Computed values

Q: What does DFT-r2SCAN give for Sr5Ta4O15 (P-3m1)?
A: The CBM effective mass is 0.80 mₑ.